First-principles data

Li2Mg6Al intermetallic (C2/m) was studied in DFT (r2SCAN), where its K0 equals 37 GPa. Ac5Te7 (C2/m) was studied in r2SCAN+rVV10, where its K0 equals 45 GPa. Within DFT (r2SCAN), the zirconium tin oxide Zr7SnO16 (P1) is found to have a K0 of 155 GPa. Within DFT (r2SCAN), the tantalum antimonide Ta5Sb4 (I4/m) is found to have a K0 of 111 GPa. Sb2Se2S (Pnma) was studied in r2SCAN+D4, where its K0 equals 23 GPa. the strontium cerium oxide Sr2CeO4 (Pbam) was studied in DFT (r2SCAN), where its K0 equals 103 GPa. ScZrCN (R3m) was studied in DFT (r2SCAN), where its K0 equals 213 GPa. MgZn3O4 (Pm-3m) was studied in DFT (r2SCAN), where its K0 equals 186 GPa. Sc5As3 (Pnma) was studied in r2SCAN+rVV10, where its K0 equals 94 GPa. Within DFT (r2SCAN), Fe3Pd4 (C2/m) is found to have a K0 of 175 GPa. Within r2SCAN+rVV10, Mn2Rh (I4/mmm) is found to have a K0 of 139 GPa. Within r2SCAN+rVV10, the calcium thulium telluride CaTm2Te4 (P2/m) is found to have a K0 of 38 GPa. CaAlGe2 (P-3m1) was studied in DFT (r2SCAN), where its K0 equals 60 GPa. the samarium indium telluride Sm2InTe (Cmcm) was studied in r2SCAN+rVV10, where its K0 equals 64 GPa. Within DFT (r2SCAN), Ge2Te3 (P1) is found to have a K0 of 9 GPa. the titanium gallium oxide Ti3GaO (Cmcm) was studied in DFT (r2SCAN), where its K0 equals 166 GPa.